{"formula": "Mn3PtTe8", "sg": "R-3m", "xc": "r2SCAN+rVV10", "exfoliation energy (E_exf) [meV/Å^2]": 23.0, "E_exf [meV atom⁻¹]": 100, "E_exf (lower-energy stacking) [meV/Å^2]": 25.1, "monolayer DOS at EF [per eV per atom]": 0.38, "work function W of the 2D sheet [eV]": 4.83}
{"formula": "ScSbSe3", "sg": "R3m", "xc": "r2SCAN+rVV10", "exfoliation energy (E_exf) [meV/Å^2]": 23.2, "E_exf [meV atom⁻¹]": 62, "vacuum level shift ΔE_vac across the layer [eV]": 1.34, "layer thickness between outermost atomic planes [angstrom]": 6.53}
{"formula": "Br8Cu2Pu", "sg": "C2/m", "xc": "r2SCAN+rVV10", "exfoliation energy (E_exf) [meV/Å^2]": 10.6, "E_exf [meV atom⁻¹]": 64, "monolayer IP [eV]": 6.58}
{"formula": "CI2Y2", "sg": "P-3m1", "xc": "r2SCAN+rVV10", "exfoliation energy (E_exf) [meV/Å^2]": 16.4, "E_exf [meV atom⁻¹]": 42, "monolayer IP [eV]": 5.36}
{"formula": "Pt2SnSe6", "sg": "C2/m", "xc": "r2SCAN+rVV10", "exfoliation energy (E_exf) [meV/Å^2]": 20.6, "E_exf [meV atom⁻¹]": 83, "monolayer IP [eV]": 5.74}
{"formula": "Se4TaTi", "sg": "P2/m", "xc": "r2SCAN+rVV10", "exfoliation energy (E_exf) [meV/Å^2]": 20.6, "E_exf [meV atom⁻¹]": 73, "E_exf (lower-energy stacking) [meV/Å^2]": 22.7, "monolayer DOS at EF [per eV per atom]": 0.37, "work function W of the 2D sheet [eV]": 5.07}
{"formula": "Ni2Te3", "sg": "R-3m", "xc": "r2SCAN+rVV10", "exfoliation energy (E_exf) [meV/Å^2]": 38.6, "E_exf [meV atom⁻¹]": 95, "exfoliation energy of the unrelaxed monolayer [meV/Å^2]": 46.4, "monolayer DOS at EF [per eV per atom]": 0.73, "work function W of the 2D sheet [eV]": 5.12}
{"formula": "aluminum monotelluride (AlTe)", "sg": "P63/mmc", "xc": "r2SCAN+rVV10", "exfoliation energy (E_exf) [meV/Å^2]": 13.9, "E_exf [meV atom⁻¹]": 50, "monolayer IP [eV]": 5.58}
{"formula": "Ca3Ir", "sg": "Cmcm", "xc": "r2SCAN+rVV10", "exfoliation energy (E_exf) [meV/Å^2]": 56.3, "E_exf [meV atom⁻¹]": 267, "monolayer DOS at EF [per eV per atom]": 0.47, "work function W of the 2D sheet [eV]": 3.04, "layer thickness between outermost atomic planes [angstrom]": 4.11}
{"formula": "Ba2PtSr", "sg": "Cmmm", "xc": "r2SCAN+rVV10", "exfoliation energy (E_exf) [meV/Å^2]": 29.3, "E_exf [meV atom⁻¹]": 201, "E_exf (lower-energy stacking) [meV/Å^2]": 35.6, "monolayer DOS at EF [per eV per atom]": 1.06, "work function W of the 2D sheet [eV]": 2.23}
{"formula": "C7H7CoNO6", "sg": "C2/c", "xc": "r2SCAN+rVV10", "exfoliation energy (E_exf) [meV/Å^2]": 31.3, "E_exf [meV atom⁻¹]": 83, "exfoliation energy of the unrelaxed monolayer [meV/Å^2]": 39.0, "monolayer IP [eV]": 4.90}
{"formula": "CrNbSe4", "sg": "P2/m", "xc": "r2SCAN+rVV10", "exfoliation energy (E_exf) [meV/Å^2]": 20.4, "E_exf [meV atom⁻¹]": 72, "E_exf (lower-energy stacking) [meV/Å^2]": 21.8, "monolayer DOS at EF [per eV per atom]": 0.13, "work function W of the 2D sheet [eV]": 5.54}
{"formula": "Cl8Cu2Ga2Se7", "sg": "C2/c", "xc": "r2SCAN+rVV10", "exfoliation energy (E_exf) [meV/Å^2]": 16.4, "E_exf [meV atom⁻¹]": 55, "monolayer IP [eV]": 5.83, "monolayer electron affinity χ [eV]": 4.00, "layer thickness between outermost atomic planes [angstrom]": 10.11}
{"formula": "AlCuP2S6", "sg": "R3", "xc": "r2SCAN+rVV10", "exfoliation energy (E_exf) [meV/Å^2]": 18.3, "E_exf [meV atom⁻¹]": 56, "vacuum level shift ΔE_vac across the layer [eV]": 0.64, "layer thickness between outermost atomic planes [angstrom]": 3.21}
{"formula": "AgBiO2", "sg": "P21/m", "xc": "r2SCAN+rVV10", "exfoliation energy (E_exf) [meV/Å^2]": 35.2, "E_exf [meV atom⁻¹]": 101, "monolayer IP [eV]": 5.02}
{"formula": "NbTe6V2", "sg": "C2/m", "xc": "r2SCAN+rVV10", "exfoliation energy (E_exf) [meV/Å^2]": 24.9, "E_exf [meV atom⁻¹]": 99, "monolayer DOS at EF [per eV per atom]": 0.37, "work function W of the 2D sheet [eV]": 5.05, "layer thickness between outermost atomic planes [angstrom]": 3.74}
{"formula": "GePdS3", "sg": "Cmc21", "xc": "r2SCAN+rVV10", "exfoliation energy (E_exf) [meV/Å^2]": 15.9, "E_exf [meV atom⁻¹]": 33, "monolayer IP [eV]": 5.77, "monolayer electron affinity χ [eV]": 4.81}
{"formula": "Mg2Ga2SeS4", "sg": "P-3m1", "xc": "r2SCAN+rVV10", "exfoliation energy (E_exf) [meV/Å^2]": 16.0, "E_exf [meV atom⁻¹]": 22, "monolayer IP [eV]": 5.08, "monolayer electron affinity χ [eV]": 4.06, "layer thickness between outermost atomic planes [angstrom]": 12.20}
{"formula": "Br2LaS2Sb", "sg": "P21/c", "xc": "r2SCAN+rVV10", "exfoliation energy (E_exf) [meV/Å^2]": 20.6, "E_exf [meV atom⁻¹]": 70, "monolayer IP [eV]": 6.06}
{"formula": "BCaRh", "sg": "P4/nmm", "xc": "r2SCAN+rVV10", "exfoliation energy (E_exf) [meV/Å^2]": 69.1, "E_exf [meV atom⁻¹]": 169, "monolayer DOS at EF [per eV per atom]": 0.24, "band overlap energy of an isolated layer [eV]": 0.30, "work function W of the 2D sheet [eV]": 3.20}
{"formula": "MnS6Ta2", "sg": "P-1", "xc": "r2SCAN+rVV10", "exfoliation energy (E_exf) [meV/Å^2]": 18.1, "E_exf [meV atom⁻¹]": 64, "E_exf (lower-energy stacking) [meV/Å^2]": 20.0}
{"formula": "vanadium disulfide (VS2)", "sg": "P63/mmc", "xc": "r2SCAN+rVV10", "exfoliation energy (E_exf) [meV/Å^2]": 21.5, "E_exf [meV atom⁻¹]": 63, "E_exf (lower-energy stacking) [meV/Å^2]": 21.7, "monolayer IP [eV]": 6.30}
{"formula": "At3La", "sg": "Cmcm", "xc": "r2SCAN+rVV10", "exfoliation energy (E_exf) [meV/Å^2]": 15.3, "E_exf [meV atom⁻¹]": 89, "monolayer IP [eV]": 5.73, "monolayer electron affinity χ [eV]": 3.58}
{"formula": "AgCl4Pu", "sg": "C2/m", "xc": "r2SCAN+rVV10", "exfoliation energy (E_exf) [meV/Å^2]": 11.7, "E_exf [meV atom⁻¹]": 54, "E_exf (lower-energy stacking) [meV/Å^2]": 12.7}
{"formula": "MnTe2", "sg": "P-3m1", "xc": "r2SCAN+rVV10", "exfoliation energy (E_exf) [meV/Å^2]": 24.6, "E_exf [meV atom⁻¹]": 109, "monolayer DOS at EF [per eV per atom]": 0.39, "work function W of the 2D sheet [eV]": 4.86, "single-layer total magnetization [μB per formula unit]": 3.08}
{"formula": "tantalum disulfide (TaS2)", "sg": "P63/mmc", "xc": "r2SCAN+rVV10", "exfoliation energy (E_exf) [meV/Å^2]": 14.0, "E_exf [meV atom⁻¹]": 45, "E_exf (lower-energy stacking) [meV/Å^2]": 22.3, "monolayer DOS at EF [per eV per atom]": 0.57, "work function W of the 2D sheet [eV]": 5.93}
{"formula": "CuSr3", "sg": "Cmcm", "xc": "r2SCAN+rVV10", "exfoliation energy (E_exf) [meV/Å^2]": 49.2, "E_exf [meV atom⁻¹]": 283, "monolayer DOS at EF [per eV per atom]": 0.93, "work function W of the 2D sheet [eV]": 2.80, "layer thickness between outermost atomic planes [angstrom]": 4.40}
{"formula": "As2F12Pd", "sg": "P-1", "xc": "r2SCAN+rVV10", "exfoliation energy (E_exf) [meV/Å^2]": 14.9, "E_exf [meV atom⁻¹]": 23, "monolayer IP [eV]": 10.00, "monolayer electron affinity χ [eV]": 7.52}
{"formula": "AsS2Zr2", "sg": "R-3m", "xc": "r2SCAN+rVV10", "exfoliation energy (E_exf) [meV/Å^2]": 20.2, "E_exf [meV atom⁻¹]": 49, "monolayer DOS at EF [per eV per atom]": 0.41, "work function W of the 2D sheet [eV]": 5.33, "layer thickness between outermost atomic planes [angstrom]": 6.10}
{"formula": "BiCl6Na2", "sg": "C2/m", "xc": "r2SCAN+rVV10", "exfoliation energy (E_exf) [meV/Å^2]": 9.7, "E_exf [meV atom⁻¹]": 45, "monolayer IP [eV]": 7.71}
{"formula": "Y2P", "sg": "R-3m", "xc": "r2SCAN+rVV10", "exfoliation energy (E_exf) [meV/Å^2]": 119.9, "E_exf [meV atom⁻¹]": 530, "monolayer DOS at EF [per eV per atom]": 0.96, "work function W of the 2D sheet [eV]": 3.55, "single-layer total magnetization [μB per formula unit]": 2.11}
{"formula": "C14H14Cl2N4Pb", "sg": "P2/c", "xc": "r2SCAN+rVV10", "exfoliation energy (E_exf) [meV/Å^2]": 14.7, "E_exf [meV atom⁻¹]": 27, "monolayer IP [eV]": 5.16}